{"compound": "PbVCSn", "space_group": "P3m1", "method": "PBE", "formation energy from the elements [eV per atom]": 0.74}
{"compound": "Pb2Si3C5", "space_group": "No. 160", "method": "PBE", "calculated E_g (direct) [eV]": 1.071}
{"compound": "Ga3Zr", "space_group": "No. 139", "method": "PBEsol", "DOS near E_F (about ±0.2 eV) [states/eV per atom]": 0.287, "Fermi velocity averaged over the Fermi surface [10⁵ m/s]": 7.225}
{"compound": "BaLaCo2O6", "space_group": "P4/mmm", "system": "spins alternating (001) planes", "method": "LDA+U", "DOS near E_F (about ±0.2 eV) [states/eV per atom]": 0.271}